r²SCAN+rVV10 gives Cu incorporated on the Co sublattice in Mn2CoGa (space group F-43m) (substitution level 1/8) a density of states within about 0.4 eV of the Fermi level of 0.324 states/eV per atom, a spin polarisation near the Fermi level of 18.03 %, a net spin moment of the cell of 66 μB and a largest spin moment on one atom of 3.764 μB.
HSE predicts that a neutral H interstitial defect in MgNb2S4 (space group Pnnm) (cell size N_atoms = 28) has a calculated widest gap near the Fermi level of 0.659 eV.
GGA-PBEsol gives the (11-20) surface of BeCd3S2Te2 (space group R3m) (8.4 Å film) a surface energy of 0.3 J/m².
r²SCAN gives a MgAcReO6(11-20) slab (space group P312) (7.9 Å thick film) a mean distance to the nearest neighbour of 1.896 Å, a distance between the film's outermost nuclei of 7.623 Å and a shortest distance between two atoms of 1.737 Å.
HSEsol gives Nb2Co3Al (space group P63/mmc) a calculated band gap of 0.0 eV.
GGA-PBEsol predicts that Rb2LiRhBr6 (space group P-3m1) has a volume of 29 Å³ per atom.
HSE predicts that a Hf2MnB2(101) slab (space group P4/mbm) (4.4 Å thick film) (remark: doubtful: it includes the strain energy of another functional's geometry) has a surface energy of 3.3 J/m².
r²SCAN gives a (001) film of Sc2NiAl4Si2 (about 9 Å thick (on the ordered crystal's own axes), with Lu for the outermost Sc) (remark: doubtful) a work function of 2.8 eV.
DFT-LDA gives Ti3Fe2Ga (space group P4/mmm) (remark: doubtful: it includes the strain energy of another functional's geometry) a formation energy of -0.5 eV per atom.
GGA-PBEsol gives K incorporated on the Sr sublattice in SrAgCu2Sb2 (space group P-3m1) (substitution level 1/4) a substitution energy of 1.4 eV.
HSE predicts that a Ru3RhPt2(11-20) slab (space group P3m1) (6.8 Å thick film) has a density of states within about 0.2 eV of the Fermi level of 0.812 states/eV per atom.
GGA-PBEsol predicts that a Ca2Rh(111) slab (space group Fm-3m) (15.7 Å thick film) has a density of states within about 0.2 eV of the Fermi level of 0.820 states/eV per atom.
r²SCAN gives a neutral He interstitial defect in Nb2AlSb3 (space group P-4m2) (supercell size: 24 atoms, reference: pure elements) a formation energy of 2.8 eV.
PET-OMat-S (machine-learned potential) predicts that a BaFe2Si2(101) slab (space group I4/mmm) (11.4 Å thick film) has a surface energy of 1.2 J/m².
r²SCAN predicts that ordered Cd0.375Hg0.625Se (space group Pm) has a lattice constant a of 7.548 Å, a lattice constant b of 4.362 Å and a lattice constant c of 14.46 Å.
DFT-LDA predicts that a CsReCl6(11-20) slab (space group R-3) (14.0 Å thick film) has a work function of 6.1 eV.
r²SCAN gives the (100) surface of In2Te (space group Cmcm) (4.3 Å film) (remark: doubtful) a density of states within about 0.2 eV of the Fermi level of 0.305 states/eV per atom.
r²SCAN gives Cd incorporated on the In sublattice in InAl5P3Sb3 (space group P3m1) (substitution level 1/4) (remark: doubtful: the moment doesn't fit the electron count, so bands are partly filled on this k-mesh) a net spin moment of the cell of 0.556 μB and a largest spin moment on one atom of 0.083 μB.
Experiment gives Fe3Ga (Fm-3m) an ordered moment of 1.5 μB (for Fe, 298 K, site A). WC predicts that L12 Fe3Ga has a density of states within about 0.4 eV of the Fermi level of 0.699 states/eV per atom, a spin polarisation near the Fermi level of -8.90 % and a largest spin moment on one atom of 2.242 μB.
GGA-PBEsol predicts that a SrLa2Cu6(10-10) slab (space group P6/mmm) (12.8 Å thick film) has a surface energy of 1.3 J/m².
HSE12s predicts that a Hf2ZrCoCu2Al3(010) slab (space group Amm2) (22.3 Å thick film) has a work function of 3.5 eV.
HISS gives the (010) surface of Pd4Cu3In2 (space group C2/m) (6.0 Å film) (remark: doubtful) a density of states within about 0.2 eV of the Fermi level of 0.363 states/eV per atom.
GGA-PBEsol predicts that Mg2La3Ag (space group P4/mmm) has an elastic constant C33 of 47.53 GPa, an elastic constant C44 of 30.09 GPa and a Poisson's ratio (Hill average) of 0.310.
r²SCAN+rVV10 gives MoVTe4 (space group P-3m1) a largest spin moment on one atom of 1.240 μB.
DFT-LDA predicts that Pd2P (space group Cmc2_1) has a density of states within about 0.4 eV of the Fermi level of 0.341 states/eV per atom.
r²SCAN predicts that Sn substituting for Al (next to 6 Al and 6 Cu) in Ni3Cu3Al2 (space group P3m1) (25% Sn) has a density of states within about 0.4 eV of the Fermi level of 0.638 states/eV per atom, a spin polarisation near the Fermi level of -45.24 %, a net spin moment of the cell of 3.378 μB and a largest spin moment on one atom of 0.809 μB.
r²SCAN gives a BaLa4(101) slab (space group I4/mmm) (7.3 Å thick film) a work function of 2.7 eV.
GGA-PBEsol gives a ZnSb2(001) slab (space group P2_1/c) (8.6 Å thick film) a surface energy of 0.4 J/m².
r²SCAN gives a neutral vacancy on the Hf sublattice in HfSiS (space group P4/nmm) (supercell size: 24 atoms, reference: pure elements) (remark: doubtful) a formation energy of 4.3 eV.
r²SCAN gives a Th2Ge(101) slab (space group I4/mcm) (9.3 Å thick film) a density of states within about 0.2 eV of the Fermi level of 0.971 states/eV per atom.
HSE predicts that ordered Cs0.5Rb0.5PbBi (space group Imm2) has a lattice constant a of 7.099 Å, a lattice constant b of 7.311 Å, a lattice constant c of 10.19 Å, a density of 6.598 g/cm³, a mean distance to the nearest neighbour of 3.432 Å and a shortest distance between two atoms of 3.025 Å.
r²SCAN predicts that Sn incorporated on the Ga sublattice (site 2 of 3) in Ca2Au3Ga4Al (space group C222) (substitution level 1/12) has a lattice constant a of 5.902 Å, a lattice constant b of 5.920 Å, a lattice constant c of 11.53 Å, a mean distance from the doped site to its 8 nearest neighbours of 2.871 Å and a change in volume per atom of 1.441 %.